According to PET-OMAD-S (machine-learned potential), MgLaCu$_2$ (Fm$\bar{3}$m) ((111)-plane biaxial strain: +3.6%) has a minimum optical phonon frequency ω$_{min}$ at the Γ point (imaginary modes negative) of 46.56 1/cm.
At the LDA level, SrPdSb (P$\bar{6}$m2) (remark: without LO-TO splitting) shows a highest-frequency Γ mode without LO–TO splitting of 204 1/cm.
At the r2SCAN+D3(BJ) level, Te$_2$As$_2$S (R$\bar{3}$m) (P = 4 GPa) shows a volume of 23 Å^3/atom.
At the LDA level, AuSn (P2$_1$/m) shows a density of states within about 0.2 eV of the Fermi energy of 0.432 states/eV per atom and an average Fermi velocity of 9.906 10⁵ m/s.
At the N12 level, Sn$_2$CdS$_2$Se (P3m1) shows a m$_e$* of 0.26 m₀.
At the SOGGA level, SnV$_3$C$_2$Ge$_2$ (Pmm2) shows a density of states within about 0.2 eV of the Fermi energy of 0.818 states/eV per atom, a degree of spin polarisation around E$_F$ of 3.53 % and a max. atomic spin moment m$_s$ of 1.024 Bohr magnetons.
According to optB88-vdW, ringwoodite (Mg$_2$SiO$_4$) ((001)-plane biaxial strain: -3.6%) has a calculated direct band gap of 5.256 eV. In experiments on unstrained Mg2SiO4 (forsterite, Pnma), the band gap is 8.8 eV.
According to PBEsol, BaAg$_3$In (I4mm) has a volume of 25 Å^3/atom.